MoW3Si8 (P2/m) by MACE-MPA-0 (machine-learned potential) -> formation energy from the elements -0.40 eV atom⁻¹
In5PAs3Sb (Cm) by DFT (PBEsol) -> volume per atom 28.8 Å³/atom
Sc2YLaO6 (Fm-3m) by DFT (PBEsol) -> ρ_calc 5.357 g/cm³, average nearest-neighbor distance 2.167 Å, unit cell dimension a 8.005 Å, mean bond length between the Sc site and its 6 nearest neighbours 2.001 Å
NbTiGe2 (Amm2) by r2SCAN+rVV10 -> DOS at the Fermi level 0.387 states/eV per atom, Fermi-surface average of v_F 6.431 10⁵ m/s
cesium (Cs) (Im-3m), [001] axis strained uniaxially by -2.4% by optB88-vdW -> electronic DOS in a window of about ±0.2 eV centered on the Fermi energy 1.306 states/eV per atom, Fermi-surface average of v_F 5.448 10⁵ m/s
Zr2HfMg (Pmm2), external pressure of 6 GPa by DFT (PBEsol) -> distance from Zr to its farthest first-shell neighbor 3.135 Å, dilatation ΔV/V -6.231 %
Ti2TaBa3O9 (P4/mmm) by DFT (PBE) -> unit cell dimension a 4.057 Å, c-axis lattice parameter 12.25 Å, ρ_calc 6.861 g/cm³, average nearest-neighbor distance 2.167 Å
Re2Ti2SSe7 (P3m1) by PET-MAD-S 1.6 (machine-learned potential) (remark: doubtful: it includes the strain energy of another functional's geometry) -> formation energy from the elements -0.68 eV atom⁻¹
Sn5Si9 (R3m), [11-20] axis strained uniaxially by -1.2% by PET-OMAD-S (machine-learned potential) -> ΔE vs. the undeformed cell 0.986 meV/atom, uniaxial stress (tension positive) -1.050 GPa
AuCu2Sn (Pmmn) by DFT (PBE) -> formation energy from the elements -0.01 eV atom⁻¹
ZnCdAsBr (R3m) by DFT-LDA (remark: doubtful: it includes the strain energy of another functional's geometry) -> formation energy from the elements -0.29 eV atom⁻¹
HgZn3S3Se (P3m1), +1% uniaxial strain along [1-100] by DFT (PBEsol) -> hole conductivity effective mass (directional harmonic mean) 0.322 m_0, ΔE vs. the undeformed cell 0.377 meV/atom, uniaxial stress (tension positive) 0.707 GPa